Calculated properties

organosilicate glass (SiCOH) with one methyl group to three Si (modelled as Si30C10O55H30), one Cl2 molecule by r2SCAN on r2SCAN+rVV10 geometries (remark: not checked against measurements; the glass is a bond-switching model; in some cells a lower path may be missing, or the top is approximate, as no saddle converged) => median permeation barrier over 5 cells (highest point on the lowest-barrier path through the glass, relative to the free gas) 0.83 eV, median diffusion barrier over 5 cells (highest point on the lowest-barrier path through the glass, relative to the lowest-energy site) 1.04 eV
Pt-Al compound PtAl2 (Fm-3m), interstitial Pt by r2SCAN + transition-state theory with r2SCAN vibrations (remark: this method missed its lab check on diffusion in compounds) => log10 of the defect diffusion coefficient in cm²/s at 300 °C -23.9
F_O in amorphous In-Ga-Zn-O (In:Ga:Zn = 1:3:6), at an O site originally bonded to Ga at 1.93 Å, Zn at 1.96 Å, Zn at 1.99 Å, Zn at 2.05 Å by DD-PBE0 (remark: a learned potential made the glass; not checked against measurements; one site in one model) => (+1/−1) CTL below the CBM -0.45 eV
monoclinic HfO2, substitutional Hg on the Hf site, net spin 1 μB at charge -3 and 0 μB at charge -4, in a metastable form at charge -3 by HSE06 (remark: one charge is never the lowest (negative U); it has rearranged away from the named sites; the host also self-traps holes; such energies were too low in their lab check) => vertical luminescence energy for valence-band hole capture, initial defect charge -4 2.55 eV, Franck-Condon photoionization energy for hole release from charge -3 5.47 eV